Computed values

When Cd2S3Zn [Cc, No. 9] is calculated with strained cells' stresses (r2SCAN+rVV10), the P-wave modulus M as provided to AMSET is 96 GPa. When ZnAlSbTe [R3m] is calculated with strained cells' stresses (r2SCAN), the P-wave modulus M as provided to AMSET is 90 GPa.